4H-SiC, Na-on-C substitution, 4H, hexagonal C site, q=+2, 1 unpaired e⁻, Na displaced into a vacancy–interstitial pair-like geometry by hybrid DFT (HSE06) (remark: from a small supercell, whose images affect the defect strongly; rough, as a distortion around the defect is nearly unstable) → stretching force constant between Na and Si (the nearest Si among the neighbors of Na and of its starting site) 8.8 eV/Å², stretching force constant between Na and C (the 2 nearest C among the neighbors of Na and of its starting site) 2.0 eV/Å², stretching force constant between Na and Si (the 2nd to 3rd nearest Si among the neighbors of Na and of its starting site) 7.0 eV/Å², stretching force constant between Na and C (the 3rd to 4th nearest C among the neighbors of Na and of its starting site) 1.6 eV/Å², stretching force constant between Na and Si (the 4th nearest Si among the neighbors of Na and of its starting site) 1.3 eV/Å²